Simulation summary

cubic MnRuNiAl [F-43m], neutral Al antisite on the Ru site, 32-atom cell by r2SCAN meta-GGA → DOS near E$_F$ (about ±0.4 eV) 0.431 states/eV per atom, spin polarization P close to the Fermi level 68.86 %, net magnetic moment of the simulation cell (spin only) 33.09 μ_B, largest on-site spin moment 3.559 μ_B
rhombohedral Sc$_8$Bi$_3$AsTe$_4$ [R-3m], S atom occupying a Te lattice site (site 1 of 2), 1 in 8 by r²SCAN+SOC → DOS near E$_F$ (about ±0.4 eV) 0.540 states/eV per atom
monoclinic Ta$_3$W$_5$C$_3$N$_5$ [Pm], neutral vacant C site (next to 3 Ta and 2 W), 32-atom cell by r²SCAN+SOC → DOS near E$_F$ (about ±0.4 eV) 0.361 states/eV per atom
monoclinic InGa$_3$B$_2$As$_6$ [Pm], P atom occupying an As lattice site (site 3 of 6), 1 in 12 by DFT (PBEsol) → DOS near E$_F$ (about ±0.4 eV) 0.050 states/eV per atom
trigonal Nb$_2$W$_2$S$_7$Te [P3m1], Sb atom occupying a Nb lattice site (3-fold site), 25% Sb by r2SCAN meta-GGA → DOS near E$_F$ (about ±0.4 eV) 0.366 states/eV per atom
orthorhombic HfZr$_5$In$_6$ [Immm], Nb atom occupying a Zr lattice site (site 3 of 3), 1 in 15 by HISS → DOS near E$_F$ (about ±0.4 eV) 0.437 states/eV per atom
trigonal TiPtS$_4$ [P-3m1] by SCAN → DOS near E$_F$ (about ±0.4 eV) 0.183 states/eV per atom
tetragonal ScFeSi [P4/nmm] by HSEsol → DOS near E$_F$ (about ±0.4 eV) 0.476 states/eV per atom
Ag5Pb2O6 [P-31m], Bi substituting for Ag (3-fold site), 1 in 10 by DFT (PBEsol) → DOS near E$_F$ (about ±0.4 eV) 0.241 states/eV per atom
tetragonal In$_6$AsSb$_5$ [P4mm], Pb atom occupying an In lattice site (next to 2 In and 8 Sb), 1 in 12 by r2SCAN meta-GGA → DOS near E$_F$ (about ±0.4 eV) 0.324 states/eV per atom
CrPd6In [Pmmm], Al substituting for In, 1 in 4 by HSE06 hybrid DFT → DOS near E$_F$ (about ±0.4 eV) 0.553 states/eV per atom, net magnetic moment of the simulation cell (spin only) 0.001 μ_B, largest on-site spin moment 3.608 μ_B
TaNbW6 [P4/mmm], neutral Nb-on-Ta antisite, 32-atom cell by HSE12s → DOS near E$_F$ (about ±0.4 eV) 0.345 states/eV per atom
Nb12Al3Sn [Pmmm] by HSE06 hybrid DFT → DOS near E$_F$ (about ±0.4 eV) 0.910 states/eV per atom
orthorhombic NaOsO$_3$ (100) surface [Pnma], 8.0 Å film by DFT (PBEsol) → DOS near E$_F$ (about ±0.4 eV) 0.578 states/eV per atom
cubic ScHf$_3$N$_4$ [Pm-3m], neutral vacant N site (next to 6 Hf), 32-atom cell by r²SCAN+D3(BJ) → DOS near E$_F$ (about ±0.4 eV) 0.275 states/eV per atom
Ru5NiAl6 [P4/mmm], Mo substituting for Ru (site 2 of 3), 1 in 20 by rVV10 → DOS near E$_F$ (about ±0.4 eV) 0.613 states/eV per atom
trigonal BaCaCu$_2$Si$_2$ [P-3m1], neutral Si antisite on the Cu site, 24-atom cell by HSE06 hybrid DFT → DOS near E$_F$ (about ±0.4 eV) 0.313 states/eV per atom
rhombohedral CrSn$_4$Se$_8$ [R-3m], neutral B in an interstitial position, 26-atom cell by DFT-LDA (remark: doubtful: the run may have ended in a false, metastable or unconverged electronic or spin state) → DOS near E$_F$ (about ±0.4 eV) 0.581 states/eV per atom, net magnetic moment of the simulation cell (spin only) 0.000 μ_B, largest on-site spin moment 0.000 μ_B
monoclinic MoReS$_3$Se [Cm], neutral Mo antisite on the Re site (next to 6 S), 24-atom cell by HSE06+D3(BJ) → DOS near E$_F$ (about ±0.4 eV) 0.301 states/eV per atom
Zr3AlS [Cmcm], neutral Al-on-Zr antisite (15-fold site), 30-atom cell by DFT (PBEsol) → DOS near E$_F$ (about ±0.4 eV) 0.667 states/eV per atom
HfZrPt12Ag2 [I4/mmm] by LDA (VWN) → DOS near E$_F$ (about ±0.4 eV) 0.788 states/eV per atom
tetragonal MoRu$_2$Ni [P4/mmm], neutral Mo antisite on the Ni site, 32-atom cell by HSE06 hybrid DFT → DOS near E$_F$ (about ±0.4 eV) 0.508 states/eV per atom
tetragonal MgSc$_6$In [P4/mmm], Cd atom occupying a Sc lattice site (next to 2 In, 2 Mg and 8 Sc), 1 in 24 by HSEsol → DOS near E$_F$ (about ±0.4 eV) 1.001 states/eV per atom
orthorhombic V$_{11}$Ru [Immm] by r2SCAN meta-GGA → DOS near E$_F$ (about ±0.4 eV) 1.296 states/eV per atom
B2 NiMn [Pm-3m], Zn atom occupying a Mn lattice site, 25% Zn by DFT (PBEsol) → DOS near E$_F$ (about ±0.4 eV) 0.727 states/eV per atom, spin polarization P close to the Fermi level -30.22 %, net magnetic moment of the simulation cell (spin only) 12.99 μ_B, largest on-site spin moment 3.379 μ_B
Y6RhTe2 [P31m], neutral Rh interstitial, 27-atom cell by r²SCAN+SOC → DOS near E$_F$ (about ±0.4 eV) 0.866 states/eV per atom
orthorhombic Hf$_9$BiSi$_5$ [Cmmm], close pair by HISS → DOS near E$_F$ (about ±0.4 eV) 0.411 states/eV per atom
trigonal CaMgCu$_2$P$_2$ [P-3m1], neutral interstitial Ca, 24-atom cell by DFT (PBEsol) → DOS near E$_F$ (about ±0.4 eV) 0.254 states/eV per atom
L12 Fe$_3$Pt, Ti atom occupying a Fe lattice site, 1 in 24 by DFT (PBEsol) (remark: doubtful) → DOS near E$_F$ (about ±0.4 eV) 1.222 states/eV per atom, spin polarization P close to the Fermi level -25.26 %, net magnetic moment of the simulation cell (spin only) 59.38 μ_B, largest on-site spin moment 2.617 μ_B
hexagonal Zr$_5$Al$_3$N [P6$_3$/mcm] by HSE12 → DOS near E$_F$ (about ±0.4 eV) 0.425 states/eV per atom
orthorhombic ruthenium diboride [Pmmn], P atom occupying a B lattice site, 1 in 16 by DFT (PBEsol) → DOS near E$_F$ (about ±0.4 eV) 0.289 states/eV per atom
orthorhombic ZrInSb$_2$ [Amm2], neutral In antisite on the Zr site, 24-atom cell by BLYP → DOS near E$_F$ (about ±0.4 eV) 0.460 states/eV per atom